compound; system; theory; remark; common logarithm of the transition-state theory (TST) rate per bond per second with 1 molar pre-associated etchant at 80 °C
cleavage of Si(SiH3)F2-H at the Si-H bond by F⁻ in the presence of NH4⁺ in aqueous solution, as a model of silicon; with 3 extra water molecules treated explicitly, 1 mol L⁻¹ preassembled etchant, via an associative pathway; DLPNO-CCSD(T)/CBS//B3LYP-D4 plus ωB97M-V/SMD solvation; "this method missed its lab check; the change with temperature is unreliable"; -2.2
wet-etch step in which HBr in water breaks the In-Sb bond of the InSb cluster model In(OH)2(H2O)-SbH2; 3 more waters included explicitly, 1 mol dm⁻³ etchant with its components already associated, metal first takes up the new ligand; PBE0-D3(BJ)/SMD//B3LYP-D4; "this method missed its lab check; the change with temperature is unreliable; the metal has fewer neighbors than in many solids, so may react far more easily than its film; the metal may hold too few waters; ωB97M-V's barriers on metals are below measured ones"; -6.3